Computed values

[PET-OMat-S (machine-learned potential)] In4P2AsSb (space group No. 115): ΔE_f = -0.17 eV atom⁻¹
[rMS-RPBEl] rhombohedral nickel carbide: ΔE_f = 0.12 eV atom⁻¹ [measured: Ni3C (hexagonal, R-3c): formation enthalpy = 36 kJ/mol (298 K)]
[DFT (LDA)] PdRh2 (space group I4/mmm): ΔE_f = 0.06 eV atom⁻¹
[PET-OMat-S+D3(BJ) (machine-learned potential)] In3GaAlP5 (space group No. 8): ΔE_f = -0.30 eV atom⁻¹
[hybrid DFT (HSE06)] SnGePb4 (space group No. 156): ΔE_f = 0.23 eV atom⁻¹
[PET-MAD-S 1.6 (machine-learned potential)] BaGeTe2 (space group No. 166): ΔE_f = -0.98 eV atom⁻¹
[DFT-PBEsol] Pd4Pt2Ge3 (space group No. 38): ΔE_f = -0.54 eV atom⁻¹
[r2SCAN+D3(BJ)-ATM] CsRbOsO4 (space group No. 82) (remark: doubtful: it includes the strain energy of another functional's geometry): ΔE_f = -1.50 eV atom⁻¹
[DFT-PBEsol] HfSc2B6 (space group No. 191): ΔE_f = -0.97 eV atom⁻¹
[DFT-PBEsol] VMnIrNi (space group Pmmm) (remark: doubtful): ΔE_f = -0.33 eV atom⁻¹
[hybrid DFT (HSE06)] SrZn2PtGe (space group No. 107): ΔE_f = -0.61 eV atom⁻¹
[hybrid DFT (HSE06)] MgCdZnO3 (space group Imm2) (remark: doubtful: it includes the strain energy of another functional's geometry): ΔE_f = -1.75 eV atom⁻¹